Formula	Symmetry	Case	Functional	Density of states within about 0.4 eV of the Fermi energy [states/eV per atom]
Sn<sub>2</sub>SiGe<sub>3</sub>	#156	neutral interstitial Sn, cell size N<sub>atoms</sub> = 24	PBE+D3(BJ)	0.184